Simulation summary

HSE06 ΔSCF on r2SCAN geometries run on a-InZnO (In:Zn = 1:2), Zn atom (with a share of the trapped electrons; neighbours O at 2.01, 2.04 and 2.04 Å; nearest metal Zn at 2.45 Å; 1.74 Å from the defect) at an O vacancy holding one H (charge -1; as H on metal; the missing O was bonded to 4 Zn; nearest metals Zn at 1.7 Å, Zn at 1.7 Å, Zn at 1.9 Å, Zn at 2.3 Å and Zn at 3.2 Å) (remark: not checked against measurements; a learned potential made the glass; it may ionize in a larger cell; metals trap two of the electrons, and in HSE06 such forms are almost never as stable as charge +1; without the cell's charged background, about 0.2 eV higher per unit of positive charge) finished: Zn 2p core-level binding energy shift relative to the Zn average in the defect-free film = -0.13 eV
r2SCAN with HSE06 band edges run on monoclinic ScAl7N8 (Cm), Au substitutional on Sc, ordered phase of the alloy finished: minimum stable charge q_min = -2 e
LAK on r2SCAN geometries run on InSb (F-43m) with C on 6.25% of the Sb sites (9.0×10²⁰ cm⁻³), periodic array of neutral dopants, at the undoped r2SCAN+rVV10 lattice, no spin-orbit coupling (remark: the same calculation in HSE06 missed its lab check; the doped cell's gap is inverted) finished: computed bandgap shift upon doping, measured between the host-like band edges = -0.370 eV
r2SCAN run on Cd-doped layered hexagonal ZnO (25% of cation sites, layers held flat), lattice-matched in plane to wurtzite (0001), biaxially strained by +1%, one SQS supercell (Zn36Cd12O48) (remark: not checked against measurements) finished: relative energy with respect to the wurtzite film = 181.9 meV per formula unit
rev-vdW-DF2 run on reaction Ru(chd)(CO)3* → Ru(cyclo[CH2CHCHCHCHCH])(CO)3* + H* on Al/Ru-terminated RuAl(110), chd: 1,3-cyclohexadiene (remark: this method missed its lab check; the barrier may be far too high, as the path may not begin at the reactant's lowest pose) finished: activation energy from the adsorbed reactant = 1.82 eV, apparent activation energy relative to the gas-phase reactant = -1.96 eV
LAK on r2SCAN geometries run on a-InGaO (In:Ga = 1:5), O atom (bonded to 1 In and 2 Ga; 3.43 Å from the defect) at an O vacancy holding one H (charge -1; as H on metal; the missing O was bonded to 1 In and 2 Ga; nearest metals Ga at 1.6 Å, Ga at 2.0 Å, In at 2.2 Å, Ga at 3.3 Å and Ga at 3.3 Å) (remark: such values missed their lab check; a learned potential made the glass; metals trap two of the electrons, and in HSE06 such forms are almost never as stable as charge +1) finished: ¹⁷O C_Q = 3.25 MHz
RPBE//rev-vdW-DF2 run on reaction Ru(EtCp)(dmpd)* + O* → Ru(cyclo[C(CH2CH3)CCHCHCH])(dmpd)* + OH* on Ru(10-15) precovered with 5.9 O per nm², 1.69 nm² cell, dmpd: 2,4-dimethylpentadienyl (remark: the barrier may be far too high, as the path may not begin at the reactant's lowest pose; the layer rearranges into a higher form than its reference, and a lower one may exist; the search may have missed a lower arrangement of the layer; the clean surface was searched harder than the layer; the clean surface's cell may differ in width; it binds differently on the clean surface) finished: change in apparent activation energy relative to the clean surface, both measured from the gas phase = 2.26 eV
r2SCAN+rVV10 run on fluorinated (-111) face of monoclinic-phase HfO2 carrying 18.3 fluorine atoms per square nanometer, surface Hf atom (bonded to 5 F and 3 O; 2.1 Å below the adsorbate-free surface's top heavy atom; one of 2 alike) beside intact adsorbed TiCl4, surface coverage 0.76 nm⁻² (remark: the surface is metastable, as it has a lower form; partly dissociated, with a bond stretched by over 18%; a bond of the surface opens) finished: length of the shortest hafnium–fluorine bond = 1.90 Å, longest Hf–F bond length = 2.33 Å, length of the shortest hafnium–oxygen bond = 1.95 Å, longest Hf–O bond length = 2.23 Å